Calculated properties

DFT-PBE gives GeO₈Si₃ (P3) (remark: doubtful: the cell and its end members may not have kept one structure) an energy of mixing ΔE_mix (reference states: SiO₂ and GeO₂, both in space group P6322) of 6.776 meV per atom.
hybrid DFT (HSE06) predicts that GeO₄Si (P6₃) (remark: doubtful: it includes the strain energy of another functional's geometry) has an energy of mixing ΔE_mix (reference states: SiO₂ and GeO₂, both in space group P6322) of 8.213 meV per atom.